Computed values

Ga2O3 with an amorphous structure, Ga atom (bonded to 5 O; 3.70 Å from the defect) at an O vacancy holding one H (charge +1; as H on metal; the missing O was bonded to 3 Ga; nearest metals Ga at 1.7 Å, Ga at 2.0 Å, Ga at 2.0 Å, Ga at 2.9 Å and Ga at 3.1 Å)
functional: r²SCAN
remark: such values missed their lab check; a learned potential made the glass; the sign means little, as η is near 1
⁷¹Ga quadrupolar coupling constant C_Q: -16.5 MHz
electric field gradient asymmetry parameter: 0.99

amorphous In-Ga-Zn oxide (In:Ga:Zn = 2:3:1), In atom (bonded to 5 O and 1 H; to 6 O without the defect; 1.80 Å from the defect) at an O vacancy holding two H (charge 0; as two H on metals; the missing O was bonded to 2 In, 1 Ga and 1 Zn; nearest metals In at 1.8 Å, Ga at 2.1 Å, Zn at 2.4 Å, In at 2.4 Å and In at 3.4 Å)
functional: LAK on r²SCAN geometries
remark: such values missed their lab check, which had only other elements; a learned potential made the glass
¹¹⁵In C_Q: 195 MHz

fcc Rh(111)/Cl (12.4 atoms/nm²)/fcc Rh(111) interface, order bottom → top, close-packed rows parallel, leads in twin relation
functional: PBEsol + Landauer transport
remark: the same calculation in r2SCAN missed its lab check on sharp joins of pure metals; an idealized interface
specific resistance (resistance × area): 37.3 fΩ m²
mean electron reflectance: 98.8 %
Landauer conductance per unit area: 0.02647 ×10¹⁵ S/m²

CdTe (F-43m), antiphase boundary on (110), after sliding sideways from the ideal structure, under 2% compressive biaxial strain in the plane
functional: HSE06 on r²SCAN geometries
remark: not checked against measurements
fault energy per unit area: 1051 mJ/m²

Al–O bond cleavage in the aluminum silicate cluster model [Al(OH)3–OSi(OH)3]⁻ by aqueous H3PO4, 3 extra explicit H2O, [etchant] = 1 M, incoming ligand coordinates to the metal first
functional: ωB97M-V/SMD//B3LYP-D4
remark: this method missed its lab check; the change with temperature is unreliable; the metal has fewer neighbors than in many solids, so may react far more easily than its film; the metal may hold too few waters; ωB97M-V's barriers on metals are below measured ones; forms with a further bridge, which can be much lower, were left out
maximum Gibbs energy rise from the reactants or any minimum to a later transition state at 80 °C: 46.5 kJ/mol
common logarithm of the transition-state theory (TST) rate per bond per second in 1 molar etchant at 80 °C: 6.0
maximum Gibbs energy rise from the reactants or any minimum to a later transition state at 160 °C: 50.2 kJ/mol
common logarithm of the transition-state theory (TST) rate per bond per second in 1 molar etchant at 160 °C: 6.9

InGaZnO4 with an amorphous structure, In atom (with a share of the trapped electrons; neighbours O at 2.12, 2.15 and 2.19 Å; nearest metal Zn at 2.63 Å; 3.6 Å from the defect) at interstitial H (charge -1; as a hydroxyl; nearest metals Ga at 2.2 Å, Zn at 2.4 Å, Ga at 2.4 Å, In at 2.9 Å and Ga at 3.0 Å)
functional: r²SCAN
remark: such values missed their lab check, which had only other elements; a learned potential made the glass; metals trap two of the electrons, and in HSE06 such forms are almost never as stable as charge +1; includes a lasting rearrangement of the glass
¹¹⁵In C_Q: -238 MHz
electric field gradient asymmetry parameter: 0.27

CH2CH adsorbed on Si-terminated NiSi2(111)
functional: optB88-vdW//rev-vdW-DF2
remark: the same calculation in rev-vdW-DF2 missed its lab check
formation energy (reference species: CH4(g), H2(g)): 1.85 eV

w-AlN:(Ca,O) with Ca substituting 8.33% of cations and O substituting 8.33% of anions, zero pressure, one Al44Ca4N44O4 SQS, single-domain state
functional: r²SCAN+rVV10
remark: not checked against measurements
e33 piezoelectric coefficient: 1.66 C/m2
e31 piezoelectric coefficient: -0.65 C/m2
e15 piezoelectric coefficient: -0.34 C/m2
e31,f: -1.22 C/m2